Calculated properties

| Crystal | Symmetry | Case | Method | Remark | Result | observed |
|---|---|---|---|---|---|---|
| LiAlO2 | P63/mmc | P = 12 GPa | DFT-PBEsol | - | computed electronic band gap 4.3 eV | - |
| CTe2 | Cmce | P = 2 GPa | rVV10 | - | average volume per atom 28 Å3/atom | - |
| YNiCuZn | R3m | -2% strain applied along the [11-20] axis | DFT-PBEsol | - | average DOS within approximately ±0.2 eV of the Fermi level 0.561 states/eV per atom; average Fermi velocity 5.164 10⁵ m/s; energy difference ΔE with respect to the unstrained lattice 2.568 meV/atom; uniaxial stress (tension positive) -2.515 GPa | - |
| Sr4TiCoO8 | Cmmm | - | MACE-MPA-0 (machine-learned potential) | - | K0 94 GPa | - |
| InAl5P6 | C222 | under biaxial strain of -2.25% in the (001) plane | DFT (r2SCAN) | - | electron effective mass m* 0.34 m0 | - |
| IrBiS | P213 | -3.6% uniaxial strain along [001], other dimensions held | TASK | - | electron effective mass m* 0.41 m0 | - |
| Ba3Al2O6 | I4/mmm | - | hybrid DFT (HSE06) | doubtful: it includes the strain energy of another functional's geometry | formation energy from the elements -2.9 eV per atom | Ba3Al2O6 (Pa-3): formation enthalpy -3522.5 kJ/mol (298 K) |
| B5P3As2 | C2 | - | GFN1-xTB (tight binding) | - | θD from the mean sound velocity 817.4 K | - |
| C10H2CuF12O4 | P-1 | P = 2 GPa | r2SCAN+D3(BJ) | - | largest on-site spin moment 0.660 μ_B | - |
| Cu2FeGeSe4 | Pmn21 | - | GAM | not the ground state; doubtful: it includes the strain energy of another functional's geometry | formation energy from the elements -0.1 eV per atom | - |
| InGaAl4Bi2Sb4 | Cm | - | hybrid DFT (HSE06) | - | computed smallest direct gap 0.612 eV | - |
| SrPt2AlGe | P4/nmm | - | hybrid DFT (HSE06) | doubtful: it includes the strain energy of another functional's geometry | formation energy from the elements -1.0 eV per atom | - |
| C4H12F4O2S2Pb2 | P-1 | P = 4.5 GPa | hybrid DFT (HSE06) | - | computed smallest direct gap 5.233 eV | - |
| TiAl2 | P6422 | - | DFT-PBEsol | - | average DOS within approximately ±0.2 eV of the Fermi level 1.254 states/eV per atom | - |
| Pd2Co8Ni | C2/m | - | hybrid DFT (HSE06) | - | net magnetization 1.6 μ_B/atom | - |
| Ti2Rh2MgZn | C2/m | - | DFT (r2SCAN) | - | average DOS within approximately ±0.2 eV of the Fermi level 0.658 states/eV per atom | - |